{"compound": "α-cristobalite SiO₂(101) with a single-silanol density of 4.9 nm⁻²", "system": "band of the bend of OH bonded to Hf and Si (one mode per cell) at the reacting site after the step O-SiMe3* + HfCl4 → O-HfCl3* + SiMe3Cl (earlier: SiMe3(NMe2) binds at O-H and loses NMe2 as HNMe2), 1.6 nm² surface cell", "method": "r2SCAN+rVV10", "remark": "such values missed their lab check in r2SCAN+rVV10; the product may have lower forms", "harmonic wavenumber [cm-1]": 1141, "harmonic wavenumber with D in place of H [cm-1]": 871}
{"compound": "aluminum nitride", "system": "substitutional boron on the aluminum site paired with substitutional zirconium on the aluminum site, charge 0, spin 1/2, about C1 symmetry, nucleus: Al with 4 N at 1.89 to 1.91 Å, 5.31 Å from the atom with the most spin", "method": "HSE06", "remark": "the sign means little, as η is near 1", "quadrupole coupling eQVzz/h of ²⁷Al [MHz]": -1.31, "field-gradient asymmetry η": 0.94}
{"compound": "bare WC(0001), ending in W", "system": "ordered monolayer of the amine C18H39N (R-NH2 → RNH2*, R = octadecyl), 4.55 × 10¹⁴ molecules/cm², 1 per cell", "method": "optB88-vdW on rev-vdW-DF2 geometries", "remark": "not checked against measurements; noisy by about 0.05 eV", "work function of the uncoated surface [eV]": 5.07}
{"compound": "β-Si₃N₄(0001) with surface densities of 6.0 nm⁻² for NH₂ and 6.0 nm⁻² for NH", "system": "band of the antisymmetric C-H stretch of CH3 bonded to N (one mode per cell) at the reacting site after the step N-Hf(NH2)(NEtMe)2* + NH3 → N-Hf(NH2)2(NEtMe)* + HNEtMe (earlier: Hf(NEtMe)4 binds at N-H and loses NEtMe as HNEtMe, then NH3 replaces the grafted group's NEtMe with NH2, releasing HNEtMe), 1.5 nm² surface cell", "method": "rev-vdW-DF2", "remark": "such values missed their lab check in r2SCAN+rVV10; the product may have lower forms", "harmonic wavenumber [cm-1]": 2997}
{"compound": "amorphous multicomponent oxide with In, Ga and Zn cations in a mole ratio of 2:3:1", "system": "H atom (neighbours Ga at 1.64 Å (which has 3 O), In at 1.93 Å (4 O); nearest O at 2.73 and 2.73 Å) at an O vacancy holding two H (charge +2; as one H on metal and a hydroxyl; the missing O was bonded to 1 In and 2 Ga; nearest metals Ga at 1.9 Å, In at 1.9 Å, Ga at 3.1 Å, Ga at 3.2 Å and Ga at 3.6 Å)", "method": "LAK on r2SCAN geometries", "remark": "such values missed their lab check, which had only other elements; a learned potential made the glass; includes a lasting rearrangement of the glass", "quadrupole coupling C_Q of ²H [MHz]": 0.078, "field-gradient asymmetry η": 0.23}
{"compound": "bare CoSi2(111), ending in a Si-Co-Si trilayer", "system": "ordered monolayer of the amine C18H39N (R-NH2 → RNH2*, R = octadecyl), 5.47 × 10¹⁴ molecules/cm², 2 per cell", "method": "r2SCAN+rVV10 on rev-vdW-DF2 geometries", "remark": "not checked against measurements", "work function of the uncoated surface [eV]": 5.33}
{"compound": "reaction Si2Cl6* → 2 SiCl3* on Si-terminated IrSi(011) (axes b < a < c) precovered with 7.6 Si per nm²", "system": "supercell area of 1.57 nm²", "method": "harmonic transition-state theory on RPBE//rev-vdW-DF2", "remark": "only an estimate, as no saddle converged; may be too fast, as any rise to the separated fragments isn't counted; the reactant is unbound in this method, so this means little", "log10 of the forward rate constant in s⁻¹ (200 °C)": -1.2, "log10 of the forward rate constant in s⁻¹ (300 °C)": 1.3, "log10 of the forward rate constant in s⁻¹ (400 °C)": 3.0}
{"compound": "zinc-blende BP", "space_group": "F-43m", "system": "Na on B's site, charge +1, 1 unpaired electron, Na relaxed off the site, no free-carrier scattering, 1e20 defects/cm³", "method": "r2SCAN + T-matrix and Boltzmann transport", "remark": "this method missed its lab check on dopants that give free carriers; leaves out scattering by the defect's spin or reorientation; rough, as its spin state depends on the k-points; rough, as an atom is too loosely held to be harmonic; its structure depends on the supercell's size", "reduction of the lattice thermal conductivity at 300 K [%]": 74, "added thermal resistivity at 300 K [m K/kW]": 6.1}
{"compound": "hexagonal La2O3", "space_group": "P-3m1", "system": "interstitial H next to interstitial O, charge +1, at a 6-fold site of O, C1 symmetry, atom: the defect's H, with 1 O and 3 La as neighbours", "method": "r²SCAN", "on-site force constant (stiffest axis, with all other atoms held) [eV/Å²]": 43.1, "on-site force constant (middle axis, with all other atoms held) [eV/Å²]": 4.69, "on-site force constant (softest axis, with all other atoms held) [eV/Å²]": 1.02, "harmonic zero-point energy with H less that with D [meV]": 89}
{"compound": "clean Al(111) surface", "system": "Al atom (in C2H6Al; bonded to 2 C, and to 2 Al of the surface) of the adsorbed product of the step AlHMe2 → AlMe2* + H*, 0.91 nm⁻² coverage", "method": "RPBE ΔSCF on r2SCAN+rVV10 geometries", "remark": "not checked against measurements; the product may have lower forms", "core-level Al 2p3/2 binding-energy shift (relative to Al bonded to H and 2 C in gaseous AlHMe2, after adding the adsorbate-free surface's work function) [eV]": -3.40}
{"compound": "hafnon (hafnium silicate)", "system": "substitutional vanadium on the hafnium site, μ_tot(q = 0) = 1 μB, μ_tot(q = -1) = 2 μB", "method": "HISS", "remark": "the carrier changes its orbital on the way; from an extrapolated curve; such barriers missed their lab check, and real ones can be far lower", "classical capture barrier from the configuration-coordinate curves (hole capture at charge -1) [eV]": 0.64}
{"compound": "indium gallium oxide (amorphous, 1 In per 2 Ga)", "system": "O atom (neighbours In at 2.06 Å (which has 5 O), Ga at 2.06 Å (5 O), Ga at 2.07 Å (5 O), In at 2.23 Å (6 O)), quenched structure 5, no defects, broadening of 1 eV, energy axis shifted so the ZnO peak matches experiment", "method": "r2SCAN with a full core hole", "remark": "such values missed their lab check; a learned potential made the glass", "onset of the O K-edge absorption (where the cross-section reaches 0.25 Mb) [eV]": 532.01, "centroid of the O K-edge absorption (over 528 to 548 eV) [eV]": 538.60, "peak energy of the O K-edge absorption (1st of 3 peaks) [eV]": 533.6, "peak energy of the O K-edge absorption (2nd of 3 peaks) [eV]": 539.3, "peak energy of the O K-edge absorption (3rd of 3 peaks) [eV]": 541.2}
{"compound": "the reaction HCOOH* → HCO* + OH* on Ru(0001) precovered with 5.9 CO per nm²", "system": "1.02 nm² cell", "method": "RPBE//rev-vdW-DF2", "remark": "an adsorbed state may be short-lived", "reverse activation barrier from the separately adsorbed products [eV]": 0.65}
{"compound": "O vacancy in the near-interface region of the SiO₂/4H-SiC stack with polar interfaces, model 3", "system": "in a-SiO₂ 5.3 Å from interface 1, the Si-face 4H-SiC(0001)/a-SiO₂ interface, site bound to 2 Si", "method": "HISS", "remark": "one site in one model; not converged with the cell's size; the same calculation in HSE06 missed its lab check", "transition level above valence band of 4H-SiC (+2/0) [eV]": 1.42}
{"compound": "transition state of the gas-phase protolysis YCp3 + HCOOH → Y(HCOO)Cp2 + CpH", "system": "via the spin-singlet route", "method": "ωB97X-D3(BJ)", "H-C distance (forming bond) [Å]": 1.40, "H-C Mayer bond order (forming bond)": 0.44}
{"compound": "16-formula-unit rock-salt MgO supercell with 1 B_Mg and 1 Li_Mg", "system": "most stable of the configurations tested, unstressed, monoclinic Cm", "method": "HSE06 on r2SCAN+rVV10 geometries", "remark": "not checked against measurements", "calculated band gap [eV]": 6.15}
{"compound": "amorphous multicomponent oxide with In, Ga and Zn cations in a mole ratio of 4:1:1", "system": "Zn atom (bonded to 5 O at 1.94 to 2.41 Å), undefected host, quenched structure no. 5", "method": "r²SCAN", "remark": "such values missed their lab check; a learned potential made the glass", "quadrupole coupling C_Q of ⁶⁷Zn [MHz]": -13.6, "field-gradient asymmetry η": 0.87}
{"compound": "InAs", "space_group": "F-43m", "system": "in compression along [110], other stresses relaxed", "method": "r²SCAN", "transverse strain (along [001], at 12% compressive strain) [%]": 5.9}
{"compound": "HZO", "space_group": "Pc, No. 7", "system": "substitutional aluminum on the hafnium site paired with substitutional fluorine on the oxygen site, polar orthorhombic phase, Hf and Zr in alternate (001) planes, charge -2, on the O site with 2 Hf at 2.04 to 2.13 Å and 1 Zr at 2.17 Å, atom: Al with 5 O at 1.89 to 2.00 Å and 1 F at 1.92 Å, part of the defect", "method": "HSE06 ΔSCF on r2SCAN geometries", "remark": "such values missed their lab check, which had only other elements", "core-level Al 2p binding-energy shift (relative to Al on Hf's site at charge -1) [eV]": 0.04}
{"compound": "HCO adsorbed on Ir(111) precovered with 1.9 (EtCp) per nm²", "system": "1.61 nm² cell", "method": "optB88-vdW//rev-vdW-DF2", "remark": "the same calculation in rev-vdW-DF2 missed its lab check on clean surfaces", "formation energy (against CH4(g), H2O(g) and H2(g)) [eV]": 1.16}
{"compound": "polar o-HfO₂ with 12.5% of the cations replaced by Ce", "system": "(001) film, εxx = εyy = -2%, single SQS cell (Hf₂₈Ce₄O₆₄), lowest unconstrained switching pathway found, 32 f.u. switched", "method": "LDA", "remark": "not checked against measurements", "switching barrier [meV per formula unit]": 45.3}
{"compound": "gaseous POF3", "system": "name: phosphoryl fluoride", "method": "binary-encounter-Bethe (BEB) theory on G0W0 levels//ωB97X-D3(BJ)", "remark": "not checked against measurements", "electron energy at the peak of the ionization cross section [eV]": 112}
{"compound": "Si2N2O", "space_group": "Cmc21", "system": "interstitial He, in the lowest form on its migration path", "method": "GGA-PBEsol", "remark": "not checked against measurements", "lowest principal value of the elastic dipole (positive if it expands the crystal) (charge 0) [eV]": 2.1, "middle principal value of the elastic dipole (positive if it expands the crystal) (charge 0) [eV]": 2.4, "highest principal value of the elastic dipole (positive if it expands the crystal) (charge 0) [eV]": 3.6}
{"compound": "Mn_2/ML-MoSe₂ (ML = monolayer)", "system": "most stable cluster geometry obtained, surface reaction not included", "method": "rev-vdW-DF2", "remark": "the same calculation in r2SCAN+rVV10 missed its lab check; rests on an intact structure that is metastable against reacting with the surface", "binding energy per atom against isolated adatoms (positive if bound) [eV]": 0.40, "energy to detach one atom as an isolated adatom [eV]": 0.79, "binding energy per atom against free atoms (positive if bound) [eV]": 1.13}